| Compound | Symmetry | Case | Method | Remark | Result |
|---|---|---|---|---|---|
| Pd6AuCu | P4/mmm | under uniaxial strain of -1.2% in the [001] direction | r2SCAN meta-GGA | doubtful | near-Fermi-level density of states (DOS, window half-width ≈ 0.2 eV) 0.969 states/eV per atom |
| Cd8SeS3Te4 | Pm | 1 GPa | DFT (PBEsol) | - | mean atomic volume 29 Å3/atom |
| Sn2Si4GeC | Pm | at 6 GPa | vdW-DF3-opt1 | - | calculated Eg 0.0 eV |
| VSCl | C2/m | under uniaxial strain of -1.6% in the [010] direction | r2SCAN+D3(BJ) | - | total energy per atom referenced to zero strain 2.715 meV atom⁻¹; uniaxial stress σ (positive in tension) -2.620 GPa |